* VCs2Br4 (I4/mmm): HSE06 calculated band gap 3.79 eV
* Al4Ga7Zn (P-1): r2SCAN bulk modulus 69 GPa
* Ag5Ni2F12 (C2/m): r2SCAN+U elastic constant (C11) 97.8 GPa, elastic constant (C12) 56.9 GPa, elastic constant (C13) 33.2 GPa, elastic constant (C22) 111 GPa, elastic constant (C23) 34.9 GPa, elastic constant (C33) 58.7 GPa
* Al14GaAg (Amm2): r2SCAN elastic constant (C44) 36.4 GPa, elastic constant (C55) 26.9 GPa, elastic constant (C66) 28.1 GPa
* AuCo2Sc5 (I4/mcm): r2SCAN nearest neighbours (Co–Co) 2.33 Å, nearest neighbours (Sc–Co) 2.68 Å, nearest neighbours (Sc–Au) 2.92 Å
* C9H11N3O2 (Cc): r2SCAN+rVV10 shear modulus 5.5 GPa, Young's modulus 14.4 GPa, Poisson ratio 0.30, density 1.43 g/cm³, hydrostatic bulk modulus 11.2 GPa, universal anisotropy index 5.2
* RuMn3 (Immm): r2SCAN volume 13.8 Å³/atom
* KRb2F3 (Immm): HSE06 calculated band gap 7.78 eV
* NbGa3Ba3Si2O14 (P321): r2SCAN electrons per atom (filled shells, Ba 5p) 5.9, band centre from the valence band top (filled shells, Ba 5p) -9.86 eV, electrons per atom (filled shells, Ga 4s) 0.5, band centre from the valence band top (filled shells, Ga 4s) -5.65 eV, electrons per atom (filled shells, Ga 4p) 0.8, band centre from the valence band top (filled shells, Ga 4p) -3.36 eV
* PaFeAsO5 (C2/c): r2SCAN+U energy above hull 231 meV/atom, density 5.72 g/cm³, formation energy with spin-orbit coupling -2.331 eV/atom
* ZnGeN2 (I-42d): r2SCAN mean Bader basin volume (Zn) 10.5 Å³, mean Bader basin volume (Ge) 8.6 Å³, mean Bader basin volume (N) 13.1 Å³
* ThCeCa2N4 (P2/m): r2SCAN shifted to the HSE06 gap refractive index at long wavelengths 2.66, electronic permittivity 7.07, refractive index at 589 nm 3.10, birefringence at long wavelengths 0.227, birefringence at 589 nm 0.428, onset of direct absorption at 1 per μm 2.21 eV